Simulation summary

[optB88-vdW] LaIrZn, (112̄0) slab, ca. 11 Å thick: DOS near EF (about ±0.2 eV) = 0.467 states/eV per atom
[r2SCAN meta-GGA] Sc₂PtPd(110) surface (Fm3̄m), slab thickness = 9.2 Å (remark: doubtful): DOS near EF (about ±0.2 eV) = 0.563 states/eV per atom
[HSE06 hybrid DFT] Cu₂InSe₂S(010) surface (Cc), slab thickness = 17.6 Å: DOS near EF (about ±0.2 eV) = 0.419 states/eV per atom
[BEEF-vdW] Sc3RuCo2Sn3 (P-62m), (10-10) surface, 12.8 Å film: DOS near EF (about ±0.2 eV) = 0.685 states/eV per atom, spin polarization near EF = 2.98 %, maximum spin magnetic moment on a single atom = 0.430 μ_B
[DFT (PBEsol)] MoNi4 (I4/m), (101) surface, 8.9 Å film: DOS near EF (about ±0.2 eV) = 1.055 states/eV per atom
[r²SCAN+SOC] AgSnBi (R-3m), (10-11) surface, 11.5 Å film: DOS near EF (about ±0.2 eV) = 0.393 states/eV per atom
[DFT (PBEsol)] Co₂AlGe₂, (0001) slab, around 9 Å in thickness, indices relative to the ordered structure's axes, outermost Ge exchanged for Si: DOS near EF (about ±0.2 eV) = 0.314 states/eV per atom
[HISS] CoCu₄Al₅(010) surface (C2/m), slab thickness = 6.0 Å: DOS near EF (about ±0.2 eV) = 0.322 states/eV per atom